Simulation summary

Compound; Theory; Result
cubic Ba3SnO(100) grown on orthorhombic V2MoO8(010); r2SCAN+rVV10; "shortest distance across the interface 2.57 Å; dipole potential step across the interface -4.44 eV"
Mo(110) on an YF3(001) substrate; r2SCAN+rVV10; interface spacing 2.07 Å